hexagonal CoHf2O5 (P63/mmc, No. 194)
functional: r²SCAN+U
D_calc: 9.13 g/cm^3
energy above the convex hull of competing phases: 173 meV per atom

monoclinic Mn2CuAl3(11-2) slab (C2/m, No. 12)
functional: r2SCAN
surface energy σ: 1.42 J/m²